{"compound": "BaBi₂F₈", "space_group": "C2/m", "method": "hybrid DFT (HSE06)", "calculated min. direct gap [eV]": 5.81, "calculated band-gap energy (incl. SOC) [eV]": 4.95, "calculated lowest direct bandgap including spin-orbit interaction [eV]": 4.98}
{"compound": "C₁₁H₁₈Cl₂N₄OPdS", "space_group": "P1̄", "method": "r2SCAN+rVV10", "calculated min. direct gap [eV]": 3.44}
{"compound": "AgNi₂AsO₆", "space_group": "R3", "method": "r2SCAN+U", "calculated min. direct gap [eV]": 0.48}
{"compound": "CsIrHBr₆", "space_group": "P1", "method": "hybrid DFT (HSE06)", "calculated min. direct gap [eV]": 0.98}
{"compound": "LiGdTe2", "space_group": "R-3m", "method": "r2SCAN+rVV10", "calculated min. direct gap [eV]": 1.51, "calculated band-gap energy (incl. SOC) [eV]": 0.99}
{"compound": "Ba3NbP3O", "space_group": "Pnma", "method": "hybrid DFT (HSE06)", "calculated min. direct gap [eV]": 1.76, "calculated band-gap energy (incl. SOC) [eV]": 1.72}
{"compound": "KLiMg₂Br₆", "space_group": "C2/c", "method": "hybrid DFT (HSE06)", "calculated min. direct gap [eV]": 5.30, "calculated band-gap energy (incl. SOC) [eV]": 5.23}
{"compound": "Cs₃BaPb₂F₉", "space_group": "P3̄m1", "method": "DFT (r2SCAN)", "calculated min. direct gap [eV]": 4.35, "calculated band-gap energy (incl. SOC) [eV]": 3.55}
{"compound": "Cs₂KTaPo₄", "space_group": "I4̄2m", "method": "hybrid DFT (HSE06)", "calculated min. direct gap [eV]": 1.76, "calculated band-gap energy (incl. SOC) [eV]": 1.28, "calculated lowest direct bandgap including spin-orbit interaction [eV]": 1.28}
{"compound": "RhRuF₆", "space_group": "P312", "method": "hybrid DFT (HSE06)", "calculated min. direct gap [eV]": 2.54}
{"compound": "CdSb6S8I4", "space_group": "P-1", "method": "r2SCAN+rVV10", "calculated min. direct gap [eV]": 1.84, "calculated band-gap energy (incl. SOC) [eV]": 1.61}
{"compound": "RaPtO3", "space_group": "P63mc", "method": "DFT (r2SCAN)", "calculated min. direct gap [eV]": 2.40, "calculated band-gap energy (incl. SOC) [eV]": 2.21}
{"compound": "LaYSe₃", "space_group": "Pnma", "method": "hybrid DFT (HSE06)", "calculated min. direct gap [eV]": 1.22, "calculated band-gap energy (incl. SOC) [eV]": 1.12}
{"compound": "AgC₄N₃", "space_group": "Ima2", "method": "hybrid DFT (HSE06)", "calculated min. direct gap [eV]": 4.71, "calculated band-gap energy (incl. SOC) [eV]": 4.66}
{"compound": "Li₂TiCl₆", "space_group": "R3̄", "method": "hybrid DFT (HSE06)", "calculated min. direct gap [eV]": 3.44, "calculated band-gap energy (incl. SOC) [eV]": 3.39}
{"compound": "K₄CaBr₆", "space_group": "R3̄c", "method": "hybrid DFT (HSE06)", "calculated min. direct gap [eV]": 5.62, "calculated band-gap energy (incl. SOC) [eV]": 5.45, "calculated lowest direct bandgap including spin-orbit interaction [eV]": 5.45}